Simulation summary

At the r2SCAN meta-GGA level, an In atom (neighbours O at 2.09, 2.11, 2.11, 2.14 and 2.21 Å; nearest metal Ga at 3.12 Å; 4.6 Å from the defect) at an O vacancy holding one H (charge 0; as H on metal; the missing O was bonded to 2 In and 1 Ga; nearest metals Ga at 1.9 Å, In at 2.3 Å, Zn at 2.7 Å, In at 2.7 Å and In at 3.6 Å) in melt-quenched amorphous InGaZnO4 (quench rate 270 K/ps) (remark: not checked against measurements; a learned potential made the glass; it may ionize in a larger cell; this method's Ga and In couplings were 30 to 70% too small in two measured radicals; the isotropic part lacks core polarization; this form is never the stable one in HSE06) shows an isotropic ¹¹⁵In hyperfine coupling of 124 MHz, a principal ¹¹⁵In hyperfine value (smallest in size) of 122 MHz, a principal ¹¹⁵In hyperfine value (middle in size) of 122 MHz and a principal ¹¹⁵In hyperfine value (largest in size) of 127 MHz.